Formula & System & Method & Remark & Transition level above valence band of β-Ga2O3 (+1/0) [eV] \\
\hline
an O vacancy near the interface of amorphous Al2O3 on β-Ga2O3(-201) & 1.9 Å into the amorphous Al2O3 from interface 2, at a site bonded to 3 Al & TASK & one site in one model; a metastable level in HSE06; the same calculation in HSE06 missed its lab check & 3.63 \\